Computed values

[HSE06] PtSeBr2 (P21/m), on the lattice of PtTeBr2: computed lowest direct bandgap = 2.235 eV
[r2SCAN] HgZn4STe4 (I-4, No. 82): computed lowest direct bandgap = 1.331 eV
[HSEsol] MgTaRuIr (F-43m, No. 216): computed lowest direct bandgap = 0.360 eV, hole effective mass mh* harmonically averaged over directions = 0.074 m₀
[M06-SX] Ag4HClBr2 (P2/m, No. 10): computed lowest direct bandgap = 2.096 eV
[HSE06] kesterite Cu2ZnGeTe4, -1% (001) biaxial strain: computed lowest direct bandgap = 0.857 eV, strain energy = 1.217 meV per atom, mean in-plane stress σ∥ (positive = tensile) = -0.713 GPa
[HSE06] LiLu2TaO6 (P21/c, No. 14): computed lowest direct bandgap = 5.917 eV
[HSE06] Sr2BiCl (R-3m): computed lowest direct bandgap = 1.130 eV
[HSE06] OsSi4P4 (P1, No. 1): computed lowest direct bandgap = 2.619 eV
[OFR2] Be2HgZnS4 (R3m, No. 160): computed lowest direct bandgap = 1.187 eV
[WC] ordered Ga0.5Al0.5As (P21/m, No. 11): computed lowest direct bandgap = 0.390 eV
[LDA] TaNiGa (F-43m, No. 216), (001) in-plane biaxial strain of +2%, no out-of-plane cell relaxation: computed lowest direct bandgap = 0.194 eV
[SOGGA11-X] ordered AlP0.25As0.75 (Pmm2, No. 25), [001] axis strained uniaxially by -1.5%: computed lowest direct bandgap = 3.760 eV
[LMBJ] ordered Ge0.5Si0.5C (R3m, No. 160): computed lowest direct bandgap = 2.759 eV
[HSE06] rhombohedral BaTiO3 (R3m), +1.5% uniaxial strain along [11-20]: computed lowest direct bandgap = 4.121 eV; vs experiment: unstrained BaTiO3 (tetragonal, P4mm): smallest direct gap = 3.05 eV (single crystal, 298 K, from k^2 extrapolation, optical absorption edge)
[r2SCAN] Ba2TlSbO6 (I4/m, No. 87), pressurized to 8 GPa: computed lowest direct bandgap = 1.280 eV
[r2SCANh] NaBiHf2O6 (R3, No. 146), [11-20] axis strained uniaxially by +1%: computed lowest direct bandgap = 4.429 eV